First-principles data

| Compound | Space group | Case | Theory | Remark | Result |
|---|---|---|---|---|---|
| La2PdCuAl4 | Amm2 | - | DFT (PBEsol) | - | volume per atom 20.4 Å³ per atom |
| cubic AgH6RhZn | #216 | - | DFT (PBEsol) | without LO-TO splitting | ω_max(Γ) 1964 1/cm |
| rhombohedral Li2NbO6Sb | #148 | - | hybrid DFT (HSE06) | - | calculated minimum direct band gap 5.085 eV |
| rhombohedral Br3CsSn | #167 | - | MS0 | - | volume per atom 39.4 Å³ per atom |
| orthorhombic MoS3 | #60 | - | DFT (r2SCAN) | doubtful | wavenumber of the lowest-lying optical phonon at the Brillouin zone centre (negative if imaginary) 22.90 1/cm |
| cubic AgCuScZn | #216 | - | HSEsol | - | volume per atom 15.8 Å³ per atom |
| monoclinic CrNa2S4Ti | #10 | - | WC | - | calculated band gap E_g 0.00 eV |
| triclinic As6Cu2Ge3Pb | #1 | - | hybrid DFT (HSE06) | - | formation energy -0.04 eV per atom |
| monoclinic NbO4Y | #13 | - | DFT-LDA | - | hole effective mass (harmonic mean over directions) 1.743 m0 |
| rhombohedral Mg3S3SeZn | #160 | - | DFT (r2SCAN) | - | static dielectric constant κ 7.1 |
| rhombohedral AlCd3InS6 | #160 | on the lattice of Zn3InAlS6 | DFT-LDA | doubtful: the gap is so narrow that the bands may be crossed or inverted | calculated minimum direct band gap 0.085 eV |
| tetragonal In5YZn | #123 | - | hybrid DFT (HSE06) | - | formation energy -0.24 eV per atom |